DFT results

Q: What does DFT-r2SCAN give for a vanadium dopant on a niobium site (site 2 of 3) in Nb5SnGe2 (Fmmm) (1 in 20)?
A: The lattice parameter along the a axis is 9.616 Å, the cell length b is 9.632 Å, the lattice constant c is 12.12 Å, the doped-site bond distance d_avg, averaged over the 11 nearest neighbours is 2.950 Å and the change in average atomic volume is -0.707 %.